Computed values

Calculations on Hg2Zn4SeTe5 [P3m1] with PET-OMAD-S (machine-learned potential) yield an elastic constant C$_{44}$ of 16.25 GPa, a Poisson's ratio from the Hill-averaged bulk and shear moduli of 0.327, an isotropic aggregate V$_P$ of 3.282 km/s, a shear sound speed (polycrystalline) of 1.665 km/s and an elastic Debye temperature θ$_D$ of 180.6 K.
With PBEsol, we obtain for Al$_2$Ga$_2$In$_3$Sb$_7$ [No. 119] an elastic constant C$_{44}$ of 31.60 GPa, a Poisson's ratio from the Hill-averaged bulk and shear moduli of 0.278, a theoretical Vickers hardness (H$_v$, empirical model) of 3.748 GPa, an isotropic aggregate V$_P$ of 3.908 km/s, a shear sound speed (polycrystalline) of 2.169 km/s and an elastic Debye temperature θ$_D$ of 228.3 K.
With PET-MAD-S 1.6 (machine-learned potential), we obtain for GaNaS$_2$ [No. 164] an elastic constant C$_{44}$ of 22.76 GPa, a Poisson's ratio from the Hill-averaged bulk and shear moduli of 0.298, an isotropic aggregate V$_P$ of 5.224 km/s, a shear sound speed (polycrystalline) of 2.803 km/s and an elastic Debye temperature θ$_D$ of 351.3 K.
With HSE06, we obtain for AgCuPdZn [No. 99] (remark: doubtful: it relaxed to a cell whose proportions differ from the given one's by over 8%) an elastic constant C$_{44}$ of 62.09 GPa.
Calculations on Be$_2$S$_4$SeZn$_3$ [No. 119] with PET-MAD-S 1.6 (machine-learned potential) yield an elastic constant C$_{44}$ of 58.10 GPa, a Poisson's ratio from the Hill-averaged bulk and shear moduli of 0.268, an isotropic aggregate V$_P$ of 5.963 km/s, a shear sound speed (polycrystalline) of 3.359 km/s and an elastic Debye temperature θ$_D$ of 424.4 K.
Calculations on Ga$_2$HfMg [No. 123] with MACE-MPA-0 (machine-learned potential) yield an elastic constant C$_{44}$ of 61.51 GPa, a Poisson's ratio from the Hill-averaged bulk and shear moduli of 0.245, an isotropic aggregate V$_P$ of 4.508 km/s, a shear sound speed (polycrystalline) of 2.618 km/s and an elastic Debye temperature θ$_D$ of 330.9 K.
Calculations on MnPd$_5$ [No. 189] with PET-OMat-S (machine-learned potential) (remark: not the ground state) yield an elastic constant C$_{44}$ of 44.22 GPa, a Poisson's ratio from the Hill-averaged bulk and shear moduli of 0.355, an isotropic aggregate V$_P$ of 4.540 km/s, a shear sound speed (polycrystalline) of 2.155 km/s and an elastic Debye temperature θ$_D$ of 291.4 K.
With PET-OMAD-S (machine-learned potential), we obtain for Sc3Zr [P4/mmm] an elastic constant C$_{44}$ of 35.56 GPa, a Poisson's ratio from the Hill-averaged bulk and shear moduli of 0.308, an isotropic aggregate V$_P$ of 4.739 km/s, a shear sound speed (polycrystalline) of 2.498 km/s and an elastic Debye temperature θ$_D$ of 292.0 K.
Calculations on TaTiW$_2$ [No. 216] with PBEsol yield an elastic constant C$_{44}$ of 80.37 GPa, a Poisson's ratio from the Hill-averaged bulk and shear moduli of 0.344, an isotropic aggregate V$_P$ of 4.744 km/s, a shear sound speed (polycrystalline) of 2.315 km/s and an elastic Debye temperature θ$_D$ of 307.0 K.
With PET-MAD-S 1.6 (machine-learned potential), we obtain for BaLaPd$_2$ [No. 123] an elastic constant C$_{44}$ of 7.53 GPa, a Poisson's ratio from the Hill-averaged bulk and shear moduli of 0.371, an isotropic aggregate V$_P$ of 2.948 km/s, a shear sound speed (polycrystalline) of 1.335 km/s and an elastic Debye temperature θ$_D$ of 149.8 K.
With SevenNet-l3i5 (machine-learned potential), we obtain for AsCSc$_2$ [No. 194] an elastic constant C$_{44}$ of 81.43 GPa, a Poisson's ratio from the Hill-averaged bulk and shear moduli of 0.268, an isotropic aggregate V$_P$ of 6.670 km/s, a shear sound speed (polycrystalline) of 3.753 km/s and an elastic Debye temperature θ$_D$ of 490.1 K.
With r2SCAN, we obtain for HfNi$_2$P$_2$ [No. 164] an elastic constant C$_{44}$ of 75.28 GPa, a Poisson's ratio from the Hill-averaged bulk and shear moduli of 0.318, an isotropic aggregate V$_P$ of 5.705 km/s, a shear sound speed (polycrystalline) of 2.949 km/s and an elastic Debye temperature θ$_D$ of 407.4 K.
With PBEsol, we obtain for AgHg2BTe4 [I-4] an elastic constant C$_{44}$ of 24.41 GPa, a Poisson's ratio from the Hill-averaged bulk and shear moduli of 0.347, an isotropic aggregate V$_P$ of 3.177 km/s, a shear sound speed (polycrystalline) of 1.537 km/s and an elastic Debye temperature θ$_D$ of 168.0 K.
Calculations on CdLu2SiO6 [R-3] with SevenNet-l3i5 (machine-learned potential) yield an elastic constant C$_{44}$ of 44.48 GPa, a Poisson's ratio from the Hill-averaged bulk and shear moduli of 0.315, an isotropic aggregate V$_P$ of 5.029 km/s, a shear sound speed (polycrystalline) of 2.615 km/s and an elastic Debye temperature θ$_D$ of 381.7 K.
With PET-OMat-S (machine-learned potential), we obtain for HfMoNi2Ge4 [P4mm] an elastic constant C$_{44}$ of 82.85 GPa, a Poisson's ratio from the Hill-averaged bulk and shear moduli of 0.312, an isotropic aggregate V$_P$ of 4.851 km/s, a shear sound speed (polycrystalline) of 2.535 km/s and an elastic Debye temperature θ$_D$ of 340.7 K.
With PET-OMat-S (machine-learned potential), we obtain for As$_2$LaMg$_2$ [No. 164] an elastic constant C$_{44}$ of 43.11 GPa, a Poisson's ratio from the Hill-averaged bulk and shear moduli of 0.261, an isotropic aggregate V$_P$ of 4.902 km/s, a shear sound speed (polycrystalline) of 2.788 km/s and an elastic Debye temperature θ$_D$ of 318.2 K.